First-principles data

We ran r2SCAN with half a core hole on an O atom (neighbours Ga at 1.85 Å (which has 4 O), Ga at 1.94 Å (4 O), Zn at 1.96 Å (4 O)) in InGaZnO4 with an amorphous structure (defect-free, melt-quenched sample 5, broadened by 1 eV, energy scale aligned to the experimental peak of ZnO) (remark: such values missed their lab check; a learned potential made the glass) and found that its rising-edge energy at 0.25 Mb in the O K-edge absorption spectrum is 532.31 eV, its O K-edge XAS intensity-weighted average energy (IWAE, 528–548 eV) is 539.20 eV, its energy of the 1st of 3 peaks in the oxygen K-edge X-ray absorption spectrum is 535.8 eV, its O K-edge NEXAFS peak energy (2nd peak out of 3) is 538.3 eV and its O K-edge XANES peak position (peak 3 of 3) is 545.4 eV.